crystal & space group & case & functional & remark & result \\
\hline
ordered Mg0.5Zn0.5O & No. 26 & Nb_Zn, an ordered alloy & r2SCAN with HSE06 band edges & an unsure finite-size correction & zero-phonon line energy E_ZPL for capture of a hole by the defect with charge +2 2.28 eV; structural relaxation energy after a defect of charge +2 captures a hole 1.15 eV; avg. phonon energy (h⁺ capture at q = +2) 72 meV; Huang–Rhys factor S (lower bound, hole capture, q = +2) 15.9; classical barrier height Eb for nonradiative h⁺ capture at q = +2 0.28 eV; PL FWHM (300 K, hole capture, initial charge +2) 0.72 eV \\
a single Mg adatom on bare AlN(10-10) & - & - & r2SCAN+rVV10 & this method missed its lab check on metal adatoms & atomic adsorption energy with respect to the isolated atom (negative means binding) -1.534 eV \\